Calculated properties

tetragonal BiAlPd4Y4 in P4/m / MACE-MPA-0 (machine-learned potential) / bulk modulus 76 GPa
monoclinic AgLiCO3 in Pm / MACE-MPA-0 (machine-learned potential) / bulk modulus 34 GPa
rhombohedral Al3InO6 in R-3 / r²SCAN / bulk modulus 194 GPa
tetragonal SnInAg6 in P4/mmm / MACE-MPA-0 (machine-learned potential) / bulk modulus 67 GPa
orthorhombic Ga2Cr3Ta3 in Pmm2 / PET-OMat-S (machine-learned potential) / bulk modulus 174 GPa
monoclinic ZnHg2Te3 in C2 / GGA-PBE / bulk modulus 16 GPa
cubic Ta in Im-3m / MACE-MPA-0 (machine-learned potential) / bulk modulus 203 GPa [measured: bulk modulus 200 GPa (300 K)]
hexagonal diamond Si in P6_3/mmc / PET-MAD-S 1.6 (machine-learned potential) / bulk modulus 87 GPa [measured: Si (Fd-3m): bulk modulus 100 GPa (single crystal, 298 K, from single-crystal elastic constants)]
rhombohedral VNb2Ti2N5 in R3m / MACE-MPA-0 (machine-learned potential) / bulk modulus 271 GPa
KNaAl2Te4 in I422 / vdW-DF-cx / bulk modulus 25 GPa
cubic Ga4ZnMgO8 in F-43m, using the MgZnAl4O8 cell parameters / GGA-PBE / bulk modulus 256 GPa
monoclinic PtPd2Co in P2/m / PET-OMat-S (machine-learned potential) / bulk modulus 170 GPa
In3ScN4 in P3m1 / r²SCAN / bulk modulus 142 GPa
Li2CaSi2O6 in R-3 / MACE-MPA-0 (machine-learned potential) / bulk modulus 36 GPa
K2Ag2SeTe in P4mm / GGA-PBEsol / bulk modulus 29 GPa
trigonal SnZrSe4 in P-3m1 / vdW-DF-C09 / bulk modulus 43 GPa